First-principles data

| Compound | System | Theory | Remark | Φn (P pointing away from the interface) [eV] | Electron barrier height for polarization directed toward the interface [eV] | Hole SBH at the interface on the tail side of the polarization vector [eV] | Hole injection barrier at the electrode to which the polarization points [eV] |
|---|---|---|---|---|---|---|---|
| shorted metal-ferroelectric-metal structure of Pca2_1 HfO2(001) with W(110) as top and bottom electrodes | 8 cation planes thick, bcc W strained to fit the film, abrupt single-domain model, polarization counted from cubic fluorite, with 1 O added for each outermost cation at its top interface, polarized toward the top interface | PBEsol with a finer k-mesh on r2SCAN+rVV10 geometries | the same calculation in HSE06 missed its lab check | 1.52 | 1.53 | 2.84 | 2.84 |